Computed values

When a C atom (bonded to 3 H and Sb; one of 3 alike) of intact adsorbed SbMe3 on pristine Cu(111) (coverage 1.14 × 10¹⁴ cm⁻²) is calculated with RPBE ΔSCF on r2SCAN+rVV10 geometries (remark: not checked against measurements), the core-level C 1s binding-energy shift (relative to C bonded to 3 H and Sb in gaseous SbMe3, after adding the adsorbate-free surface's work function) is -0.84 eV.

When a C atom (in C12H31N4W; bonded to 3 H and C; one of 6 alike) of reacted W(NtBu)2(NMe2)2 (turned into C12H31N4W (with H from the slab, on O)) on amorphous Al2O3 with 7.2 OH groups/nm² (coverage 0.45 × 10¹⁴ cm⁻²) is calculated with PBEsol ΔSCF on r2SCAN+rVV10 geometries (remark: not checked against measurements; one small patch, and a learned potential made the glass; the surface is metastable, as it has a lower form; other products may be lower), the core-level C 1s binding-energy shift (relative to C bonded to 3 H and C in gaseous W(NtBu)2(NMe2)2) is 0.33 eV.

When a C atom (in C13H17HfO; bonded to 3 C and Hf; one of 2 alike) of the adsorbed product of the step Si-H* + Hf(MeCp)2Me(OMe) → Si-Hf(MeCp)2(OMe)* + CH4 on Si(100)-(2×1) with two H atoms per dimer, one at each end (coverage 0.85 × 10¹⁴ cm⁻²) is calculated with PBEsol ΔSCF on r2SCAN+rVV10 geometries (remark: not checked against measurements; the product may have lower forms), the core-level C 1s binding-energy shift (relative to C bonded to 3 C and Hf in gaseous Hf(MeCp)2Me(OMe)) is -0.31 eV.

When a C atom (bonded to 3 H and C) of intact adsorbed Si(nPr)Cl3 on (2×2)-O_hcp/Ru(0001) at θ_O = 0.25 (coverage 0.99 × 10¹⁴ cm⁻²) is calculated with r2SCAN ΔSCF on r2SCAN+rVV10 geometries (remark: not checked against measurements; at best metastable, as a reacted form is lower), the core-level C 1s binding-energy shift (relative to C bonded to 3 H and C in gaseous Si(nPr)Cl3, after adding the adsorbate-free surface's work function) is -1.34 eV, the initial-state part of the C 1s shift (relative to C bonded to 3 H and C in gaseous Si(nPr)Cl3, after adding the adsorbate-free surface's work function) is 1.08 eV and the final-state (screening) part of the C 1s shift (relative to C bonded to 3 H and C in gaseous Si(nPr)Cl3, after adding the adsorbate-free surface's work function) is -2.42 eV.

When a C atom (bonded to 2 H, C and S) of intact adsorbed BuSH on amorphous HfO2 with 6.7 OH groups/nm² (coverage 0.84 × 10¹⁴ cm⁻²) is calculated with HSE06 ΔSCF on r2SCAN+rVV10 geometries (remark: not checked against measurements; one small patch, and a learned potential made the glass), the core-level C 1s binding-energy shift (relative to C bonded to 2 H, C and S in gaseous BuSH) is -1.03 eV.

We ran PBEsol ΔSCF on r2SCAN+rVV10 geometries on a C atom (in a molecule with no bond to the surface; bonded to 2 O and C) of intact adsorbed EtCOOH on amorphous SiO2 with 4.1 OH groups/nm² (coverage 0.69 × 10¹⁴ cm⁻²) (remark: not checked against measurements; one small patch, and a learned potential made the glass; the surface is metastable, as it has a lower form) and found that its core-level C 1s binding-energy shift (relative to C bonded to 2 O and C in gaseous EtCOOH) is -0.48 eV.

When a C atom (bonded to F and 2 C, and to Ga of the surface) of intact adsorbed hexafluorobutadiene on bare amorphous InGaZnO4 substrate (coverage 0.86 × 10¹⁴ cm⁻²) is calculated with r2SCAN ΔSCF on r2SCAN+rVV10 geometries (remark: not checked against measurements; one small patch, and a learned potential made the glass; a bond of the surface opens), the core-level C 1s binding-energy shift (relative to C bonded to 2 C and F in gaseous C4F6) is -2.08 eV, the initial-state part of the C 1s shift (relative to C bonded to 2 C and F in gaseous C4F6) is -0.18 eV and the final-state (screening) part of the C 1s shift (relative to C bonded to 2 C and F in gaseous C4F6) is -1.90 eV.

We ran HSE06 ΔSCF on a C atom (bonded to 4 Si at 1.87 to 1.89 Å; 6.4 Å into the 4H-SiC from the interface at the Si face (0001) of 4H-SiC) in a stack of nitrided SiO2 on the polar faces of 4H-SiC (remark: atoms' shifts narrowly missed their lab check; one small model of the interface) and found that its C 1s binding energy shift relative to the average inside the 4H-SiC is -0.03 eV.

When a C atom (in C2H6Al; bonded to 3 H and Al) of the adsorbed product of the step AlMe3 → AlMe2* + Me* on bare Mo(110) (coverage 0.89 per nm²) is calculated with RPBE ΔSCF on r2SCAN+rVV10 geometries (remark: not checked against measurements; the product may have lower forms), the shift in C 1s binding energy from that of C bonded to 3 H and Al in gaseous trimethylaluminum (TMA), after adding the surface's pre-adsorption work function is -1.59 eV.

We ran PBEsol ΔSCF on r2SCAN+rVV10 geometries on a C atom (bonded to H, 2 C and Ir, and to Ir of the surface) of intact adsorbed (1,3-cyclohexadiene)(methylcyclopentadienyl)iridium on 0.25 ML O(fcc)/Ir(111)-(2×2) (coverage 0.98 × 10¹⁴ cm⁻²) (remark: not checked against measurements) and found that its core-level C 1s binding-energy shift (relative to C bonded to H, 2 C and Ir in gaseous Ir(MeCp)(chd), 1.43, 1.44 and 2.19 Å from its heavy neighbours, after adding the adsorbate-free surface's work function) is 0.69 eV.

When a C atom (in C8H10O2Ru; bonded to O and Ru, and to 3 W of the surface; C-O 1.31 Å, C-Ru 2.03 Å, C-surface W 2.19 to 2.33 Å) of reacted tricarbonyl(2,3-dimethylbutadiene)ruthenium (split into C8H10O2Ru (on W) and CO (on W)) on pristine W(110) (coverage 0.88 × 10¹⁴ cm⁻²) is calculated with PBEsol ΔSCF on r2SCAN+rVV10 geometries (remark: not checked against measurements; other products may be lower), the C 1s core-level shift (CLS), vacuum-referenced by adding the adsorbate-free surface's work function, from the C with bonded neighbors O and Ru in gaseous Ru(dmbd)(CO)3 is -2.99 eV.

When a C atom (in C8H24N4Ta; bonded to 3 H and N; one of 8 alike) of reacted Ta(NMe2)5 (split into C8H24N4Ta (on Co and Si) and C2H6N (on Si)) on CoSi2(111) without adsorbates, its outer trilayer consisting of one Co plane between two Si planes (coverage 0.91 × 10¹⁴ cm⁻²) is calculated with RPBE ΔSCF on r2SCAN+rVV10 geometries (remark: not checked against measurements; other products may be lower), the C 1s BE shift (adsorbate-free surface WF added, ref. C bonded to 3 H and N in PDMAT gas) is -0.42 eV.

When Ru_C in cubic C [No. 227] (charge 0, atom: C with 3 C at 1.51 Å and 1 Ru at 1.81 Å, 1.8 Å from the defect) is calculated with r2SCAN ΔSCF (remark: such values missed their lab check), the binding-energy shift of the C 1s photoemission peak from its position in the defect-free material is -1.25 eV, the initial-state term of ΔEB(C 1s) (defective minus perfect crystal) is -0.96 eV and the final-state relaxation contribution to the C 1s BE shift from the perfect-lattice value is -0.29 eV.

We ran HSE06 ΔSCF on r2SCAN+rVV10 geometries on a C atom (in C5H7O2; bonded to 3 H and C; one of 2 alike) of reacted acetylacetone (enol) (split into C5H7O2 (on Ga) and H (on N)) on pristine GaN (10-10) facet (coverage 1.01 × 10¹⁴ cm⁻²) (remark: not checked against measurements; other products may be lower) and found that its C 1s CLS (zero at C attached to 3 H and C in gas-phase acacH, with a heavy-atom bond length of 1.50 Å) is -0.89 eV.

We ran r2SCAN ΔSCF on r2SCAN+rVV10 geometries on a C atom (in C4H12NSi; bonded to 2 H, N and C; one of 2 alike) of the adsorbed product of the step N-H* + SiH2(NEt2)2 → N-SiH2(NEt2)* + HNEt2 on β-Si3N4(0001) (6.0 NH2/nm², 6.0 NH/nm²) (coverage 0.67 × 10¹⁴ cm⁻²) (remark: not checked against measurements; the product may have lower forms) and found that its core-level C 1s binding-energy shift (relative to C bonded to 2 H, N and C in gaseous SiH2(NEt2)2) is -1.22 eV, its initial-state part of the C 1s shift (relative to C bonded to 2 H, N and C in gaseous SiH2(NEt2)2) is -0.34 eV and its final-state (screening) part of the C 1s shift (relative to C bonded to 2 H, N and C in gaseous SiH2(NEt2)2) is -0.88 eV.